Calculations on the aqueous species Pd(H$_2$O)$_4$²⁺ (square planar, S = 0) with B3LYP-D4/C-PCM with no outer waters yield a bond length from Pd to water of 2.039 Å.